Calculated properties

| formula | case | method | remark | emission width at 0 K (electron capture at charge +6) [eV] |
|---|---|---|---|---|
| baddeleyite-type HfO2 | N-on-O substitution (N_O), on the O site with 3 Hf neighbours at a mean 2.08 Å, net spin 1 μB at charge +6 and 0 μB at charge +5, in a metastable form at charge +5 | HISS | it has rearranged away from the named sites; an unsure charge correction; such values missed their lab check | 0.62 |